Computed values

Formula, Case, Functional, Remark, Result
(CH3)2NNH2* → CH3N(CH2)NH2* + H* on Ru(0001) already carrying 11.8 × 10¹⁴ F adatoms/cm², A = 1.02 nm², RPBE//rev-vdW-DF2, "the barrier may be too high, as the path starts above the reactants' lowest state; any barrier to entering the layer is left out", "transition-state level on the energy profile, with the gas-phase reactant as zero 0.70 eV"
reaction Mo((CH3)3CN)2Cl2* → Mo(CH3C(CH2)(CH3)N)((CH3)3CN)Cl2* + H* on Mo(110) precovered with 3.4 C2H5 per nm², A = 1.75 nm², rev-vdW-DF2, this method missed its lab check on clean surfaces' barriers, "transition-state level on the energy profile, with the gas-phase reactant as zero -3.30 eV; ΔEa,app (covered − clean), with gas-phase reference states 1.53 eV"
reaction Si3H8* → SiH3SiHSiH3* + H* on Si-terminated CoSi2(111) precovered with 3.6 CO per nm², A = 1.12 nm², r²SCAN+rVV10//rev-vdW-DF2, the same calculation in rev-vdW-DF2 missed its lab check on clean surfaces' barriers; any barrier to entering the layer is left out, "transition-state level on the energy profile, with the gas-phase reactant as zero 0.01 eV"
the reaction Al(CH3)2Cl* → Al(CH3)2* + Cl* on Al-terminated RuAl(100) precovered with 2.5 Me-amd per nm², "1.61 nm² cell, Me-amd: N,N'-dimethylacetamidinate", rev-vdW-DF2, "this method missed its lab check on clean surfaces' barriers; the saddle has no imaginary mode on a rigid slab; the layer rearranges into a higher form than its reference, and a lower one may exist; any barrier to entering the layer is left out", "transition-state level on the energy profile, with the gas-phase reactant as zero -1.05 eV"
reaction HCOOH* → HCO* + OH* on Rh(211) precovered with 1.7 hfac per nm², "1.78 nm² cell, hfac: hexafluoroacetylacetonate", optB88-vdW//rev-vdW-DF2, the same calculation in rev-vdW-DF2 missed its lab check on clean surfaces' barriers; the layer has a lower arrangement that the search missed; the search may have missed a lower arrangement of the layer; any barrier to entering the layer is left out, "transition-state level on the energy profile, with the gas-phase reactant as zero -0.43 eV"